Simulation summary

* Ag3Cu7 (space group Pmmm, no. 47), (110)-oriented surface, 8.1 Å thin film: WC (remark: doubtful) average DOS within approximately ±0.2 eV of the Fermi level 0.302 states/eV per atom
* MgLaPd2Ge2 (space group P-3m1, no. 164): SevenNet-l3i5 (machine-learned potential) formation energy -0.78 eV per atom
* La5YAs6 (space group C2/m, no. 12), (010)-oriented surface, 12.8 Å thin film: DFT-PBEsol surface energy σ 1.19 J m-2
* MgCo4Ga3 (space group R-3m, no. 166), (11-20)-oriented surface, 6.1 Å thin film: DFT-HSE06 net magnetization 0.82 μ_B/atom
* HfZr2Ti5N4 (space group Pmm2, no. 25), P substituting for N (next to 1 Hf and 5 Ti), 1-in-12 replacement: DFT-PBEsol substitutional energy 2.29 eV
* Ba2SnO4 (space group Ama2): SevenNet-0 (machine-learned potential) Debye temperature from elastic wave velocities 238.2 K
* Sr2Rh4InAs3 (space group P-4m2, no. 115), neutral Rh vacancy defect (site 2 of 3), 30-atom supercell: DFT-HSE06 average DOS within approximately ±0.4 eV of the Fermi level 0.443 states/eV per atom
* Ti2CrSi2 (space group P4/mbm): SevenNet-0 (machine-learned potential) formation energy -0.71 eV per atom
* CaRu2C2 (space group I4/mmm), (100) surface, 7.5 Å film: DFT-r2SCAN average nearest-neighbour interatomic distance 2.094 angstrom, film thickness measured between the outermost atomic centers 6.414 angstrom, shortest interatomic contact 1.901 angstrom
* Sc9HfAl2 (space group P4/mmm, no. 123), neutral Sc vacancy defect (site 1 of 4), 24-atom supercell: r2SCAN-L average DOS within approximately ±0.4 eV of the Fermi level 1.364 states/eV per atom
* CoPt3 (space group Pmmm), (110) surface, 8.8 Å film: PBEsol+SOC (remark: doubtful: it includes the strain energy of another functional's geometry) surface energy σ 1.92 J m-2
* TiPo (space group P6_3/mmc, no. 194), (10-10)-oriented surface, 9.7 Å thin film: DFT-r2SCAN average nearest-neighbour interatomic distance 2.759 angstrom, film thickness measured between the outermost atomic centers 8.592 angstrom, shortest interatomic contact 2.678 angstrom
* AgAlSe2 (space group P-4m2, no. 115), neutral Ag on the Se site, 32-atom supercell, referenced to the pure elements: DFT-PBEsol ΔE_f 3.34 eV
* MgPd2Cu (space group Fm-3m, no. 225), (110)-oriented surface, 10.7 Å thin film: vdW-DF3-opt2 (remark: doubtful: it includes the strain energy of another functional's geometry) surface energy σ 1.53 J m-2
* Pd4Ni (space group I4/m, no. 87): DFT-PBEsol average DOS within approximately ±0.4 eV of the Fermi level 1.542 states/eV per atom, spin polarization near E_F -38.74 %, largest local spin magnetic moment μ_spin 0.936 Bohr magnetons
* Hf2ZrC3 (space group P-1, no. 2), W substituting for Zr, 1-in-4 replacement: DFT-r2SCAN average DOS within approximately ±0.4 eV of the Fermi level 0.174 states/eV per atom
* La2FeRhSi4 (space group Pm, no. 6): DFT-r2SCAN theoretical electronic band gap 0.00 eV
* Fr3Cu2AgSb2 (space group C2/m, no. 12): DFT-r2SCAN theoretical electronic band gap 1.37 eV
* MgTiIrAl (space group F-43m), (110) surface, 4.4 Å film: v2-sregTM E_vac − E_VBM 4.19 eV
* NiAu4Zn3 (space group P4/mmm, no. 123): DFT-PBEsol formation energy -0.16 eV per atom
* LaAuCu2 (space group R3m), (11-20) surface, 4.3 Å film: DFT-HSE06 (remark: doubtful: it includes the strain energy of another functional's geometry) surface energy σ 1.02 J m-2
* LiCdPSe4 (space group I-4), (100) surface, 15.4 Å film: rVV10 E_vac − E_VBM 5.85 eV
* ZrMoGe (space group Pnma, no. 62), (010)-oriented surface, 3.5 Å thin film: TM work function 3.86 eV
* Ba2PdZn4Ge3 (space group C222, no. 21), Ga substituting for Zn (site 3 of 3), 1-in-12 replacement: r2SCAN+SOC average DOS within approximately ±0.4 eV of the Fermi level 0.276 states/eV per atom
* Sn3AsTe2 (space group P-1, no. 2), P substituting for Te, 1-in-12 replacement: DFT (LDA) average DOS within approximately ±0.4 eV of the Fermi level 0.461 states/eV per atom
* In2AlPAs2 (space group I-4m2): DFT-HSE06 theoretical electronic band gap 1.44 eV
* V3Ag2SbS6 (space group P31m, no. 157): r2SCAN-L average DOS within approximately ±0.4 eV of the Fermi level 0.577 states/eV per atom
* MgZn3S3Se (space group P3m1, no. 156), (11-20)-oriented surface, 5.8 Å thin film: DFT (LDA) (remark: doubtful: it includes the strain energy of another functional's geometry) surface energy σ 0.69 J m-2
* LaPd5Al2 (space group I4/mmm, no. 139), neutral La vacancy defect, 32-atom supercell: r2SCAN-L average DOS within approximately ±0.4 eV of the Fermi level 0.348 states/eV per atom
* Y5Sb3 (space group P6_3/mcm, no. 193), neutral Y vacancy defect (8-fold site), 32-atom supercell: DFT-r2SCAN mean outward NN displacement Δr around the defect -0.037 angstrom, largest host-atom relaxation distance 0.204 angstrom
* Sn3GeSi10 (space group R3m, no. 160), neutral Sn vacancy defect (site 1 of 3), 42-atom supercell: DFT-r2SCAN (remark: doubtful: a label or description may not fit the structure that was computed) mean outward NN displacement Δr around the defect -0.752 angstrom
* SrAg4Ge2 (space group Cmmm, no. 65): PET-OMat-S (machine-learned potential) formation energy -0.23 eV per atom